formula  system  functional  remark  result
the gas-phase reaction TaF(OH)4 → Ta(OH)4 + F  -  ωB97M(2)//PBE0-D3(BJ)  -  bond dissociation energy at 298 K (as an enthalpy) 599.8 kJ/mol
decomposition of adsorbed CH2C to adsorbed CHC and adsorbed H on silicon-terminated HfSi(210) (indexed with b < c < a)  -  harmonic transition-state theory on optB88-vdW//rev-vdW-DF2  the same calculation in rev-vdW-DF2 missed its lab check on barriers  200 °C forward rate constant, log10(k/s⁻¹) 2.4; 300 °C forward rate constant, log10(k/s⁻¹) 4.3; 400 °C forward rate constant, log10(k/s⁻¹) 5.6; log10 of the reverse rate constant in s⁻¹ at 300 °C, per site at unit coverages 9.0
gaseous TaCl2Br3  name: tribromodichlorotantalum  ωB97M-V without VV10//ωB97X-D3(BJ)  not checked against measurements  static isotropic electronic polarizability α_iso 20.7 Å3
an isolated pair of neutral He and Hg atoms  lowest electronic state found, spin-unrestricted  scalar-relativistic r2SCAN  -  spin-squared expectation value ⟨S²⟩ at 2.4 Å 0.00; spin-squared expectation value ⟨S²⟩ at 2.6 Å 0.00; spin-squared expectation value ⟨S²⟩ at 2.8 Å 0.00; spin-squared expectation value ⟨S²⟩ at 3 Å 0.00